Formula; Space group; System; Theory; Remark; Highest-frequency Γ mode without LO–TO splitting [cm⁻¹]
PbSr₃S₄; P4/mmm, No. 123; using the BaSr₃S₄ cell parameters; SevenNet-l3i5 (machine-learned potential); without LO-TO splitting; 214
AgMg₂Ga; R3m, No. 160; -; PET-MAD-S 1.6 (machine-learned potential); without LO-TO splitting; 259
Ir2PtNi; I-4m2; +1.5% biaxial strain in the (001) plane, other dimensions held; PET-OMat-S (machine-learned potential); without LO-TO splitting; 205
NaLaYAg; P4mm, No. 99; -; optPBE-vdW; without LO-TO splitting; 167
KTaF6; Fm-3m; -; DFT (r2SCAN); without LO-TO splitting; 696
Zr₂MnVPt₄; Cmmm, No. 65; -; DFT (PBEsol); "doubtful; without LO-TO splitting"; 251
BaSr₂Tl₃S₃Cl₃; Cm, No. 8; ε_biax = -2% in the (001) plane; DFT (r2SCAN); without LO-TO splitting; 231
Na₂ScO₆Cl; R3̄, No. 148; -; rVV10; without LO-TO splitting; 667
ScTi₂InC; P4/mmm, No. 123; -; DFT (PBEsol); without LO-TO splitting; 632
ScAlN2; R-3m; at 10 GPa; PET-OMAD-S (machine-learned potential); without LO-TO splitting; 689
MgBeHg₂S₄; I4̄2m, No. 121; -; HISS; without LO-TO splitting; 492
HfZrP₂S₂; Imm2, No. 44; using the HfZrAs₂S₂ cell parameters; PET-MAD-S 1.6 (machine-learned potential); without LO-TO splitting; 315
Rb₂PoI₆; I4/m, No. 87; -; DFT (PBEsol); without LO-TO splitting; 139
B₂Al₂N₃As; Pmm2, No. 25; -; DFT (PBEsol); without LO-TO splitting; 892
SrSn₅Te₆; C2/m, No. 12; -; PET-OMat-S (machine-learned potential); without LO-TO splitting; 121
La₂Y₂PSbBi₂; P2/m, No. 10; ε_biax = -2.4% in the (100) plane; PET-MAD-S 1.6 (machine-learned potential); without LO-TO splitting; 225